First-principles data

* 3C-SiC, Cu replacing Si, total spin moment of 2 μB in the +1 charge state and 3 μB in the 0 charge state: hybrid DFT (HSE06) (remark: the spin is unsure; such energies were too low in their lab check) vertical emission energy if radiative (electron capture at charge +1) 1.86 eV, vertical photoionization energy (hole release from charge +1) 0.37 eV
* monoclinic HfO2 (P21/c), Si on Hf's site next to Si on Hf's site, net spin 0 μB at charge 0 and 1 μB at charge -1: DD-r2SCAN (remark: one charge is never the lowest (negative U); the host also self-traps holes; such values missed their lab check) vertical emission energy if radiative (hole capture at charge -1) 2.70 eV
* Hf1 O4 Zr1 (Pc), N replacing O, 2Hf+2Zr-coordinated O site (mean 2.19 Å), net spin polarization 1 μB in the +4 charge state and 0 μB in the +3 charge state: HISS (remark: it has rearranged away from the named sites; one charge is never the lowest (negative U); such values missed their lab check) vertical emission energy if radiative (electron capture at charge +4) 3.23 eV, vertical photoionization energy (electron release from charge +3) 6.37 eV
* β-Ga2O3 (C2/m), Mo replacing Ga, Ga site surrounded by 6 O atoms averaging 2.00 Å away, m_tot(q = +1) = 2 μB, m_tot(q = 0) = 3 μB: HISS (remark: such values missed their lab check) vertical emission energy if radiative (electron capture at charge +1) 0.72 eV, vertical photoionization energy (electron release from charge 0) 2.88 eV